{"compound": "Cu2ZnSiSe4", "space_group": "I-4", "experiment": "Cu2ZnSiSe4 (Pmn21): density = 5.25 g/cm³", "method": "r2SCAN meta-GGA", "density [g/cm³]": 5.27, "formation energy ΔEcp relative to the most competing phases [meV per atom]": 0, "crystal binding energy relative to isolated atoms [eV atom⁻¹]": 3.50}
{"compound": "TiMoB4", "space_group": "P6/mmm", "method": "r2SCAN meta-GGA", "density [g/cm³]": 6.03, "formation energy ΔEcp relative to the most competing phases [meV per atom]": 71, "crystal binding energy relative to isolated atoms [eV atom⁻¹]": 6.56, "total density of states (TDOS) at EF [per eV per atom]": 0.36}
{"compound": "CoCuSi2", "space_group": "No. 225", "method": "r2SCAN+rVV10", "density [g/cm³]": 6.64, "formation energy ΔEcp relative to the most competing phases [meV per atom]": 396, "crystal binding energy relative to isolated atoms [eV atom⁻¹]": 4.62, "total density of states (TDOS) at EF [per eV per atom]": 0.19}
{"compound": "boron thiophosphate", "space_group": "No. 82", "experiment": "BPS4 (α, orthorhombic, I222): density = 2.12 g/cm³ (calculated from measured lattice parameters, X-ray)", "method": "r2SCAN meta-GGA", "density [g/cm³]": 2.46, "formation energy ΔEcp relative to the most competing phases [meV per atom]": 16, "crystal binding energy relative to isolated atoms [eV atom⁻¹]": 3.91}
{"compound": "LaNi2Sb2", "space_group": "No. 129", "method": "r2SCAN meta-GGA", "density [g/cm³]": 8.20, "formation energy ΔEcp relative to the most competing phases [meV per atom]": -26, "crystal binding energy relative to isolated atoms [eV atom⁻¹]": 4.41, "total density of states (TDOS) at EF [per eV per atom]": 0.43}
{"compound": "ordered Cs1.5Rb0.5O", "space_group": "No. 166", "method": "r2SCAN meta-GGA", "density [g/cm³]": 4.28, "formation energy ΔEcp relative to the most competing phases [meV per atom]": 11, "crystal binding energy relative to isolated atoms [eV atom⁻¹]": 2.50}
{"compound": "calcium magnesium orthosilicate olivine", "experiment": "density = 3.15 g/cm³ (monticellite, specific gravity of mineral)", "method": "r2SCAN meta-GGA", "density [g/cm³]": 3.06, "formation energy ΔEcp relative to the most competing phases [meV per atom]": -14, "crystal binding energy relative to isolated atoms [eV atom⁻¹]": 6.05}
{"compound": "BeP2Si", "space_group": "No. 122", "method": "r2SCAN meta-GGA", "density [g/cm³]": 2.46, "formation energy ΔEcp relative to the most competing phases [meV per atom]": -124, "crystal binding energy relative to isolated atoms [eV atom⁻¹]": 4.26}
{"compound": "RbTh2Se6", "space_group": "Immm", "method": "r2SCAN+rVV10", "density [g/cm³]": 6.27, "formation energy ΔEcp relative to the most competing phases [meV per atom]": 21, "crystal binding energy relative to isolated atoms [eV atom⁻¹]": 4.98, "total density of states (TDOS) at EF [per eV per atom]": 0.08}
{"compound": "rhombohedral Sb2Te3", "space_group": "R-3m", "experiment": "density = 6.5 g/cm³ (rhombohedral), cohesive energy = 2.53 eV per atom (heats of formation)", "method": "r2SCAN+rVV10", "density [g/cm³]": 6.33, "formation energy ΔEcp relative to the most competing phases [meV per atom]": -36, "crystal binding energy relative to isolated atoms [eV atom⁻¹]": 2.75}
{"compound": "silver chromium disulfide", "space_group": "No. 160", "method": "r2SCAN meta-GGA", "density [g/cm³]": 5.08, "formation energy ΔEcp relative to the most competing phases [meV per atom]": 13, "crystal binding energy relative to isolated atoms [eV atom⁻¹]": 3.80}
{"compound": "Mg2Zn2Nb2O9", "space_group": "P-3c1", "method": "r2SCAN+rVV10", "density [g/cm³]": 5.22, "formation energy ΔEcp relative to the most competing phases [meV per atom]": 17, "crystal binding energy relative to isolated atoms [eV atom⁻¹]": 5.74}